We ran r2SCAN+rVV10 on a gain peak (mostly the symmetric C-H stretch of CH3 bonded to Pt) in the infrared difference spectrum (after less before, reacting groups only, field normal to the surface, 20 cm-1 line width) of the step Pt(MeCp)Me3 → Pt(MeCp)Me2* + Me* on adsorbate-free Ir(111) (in-plane cell area of 1.0 nm²) (remark: not checked against measurements; other bonds also changed, which the equation doesn't show; the product may have lower forms) and found that its IR intensity gain per cell, expressed as a single line of equal peak height is 23 km/mol.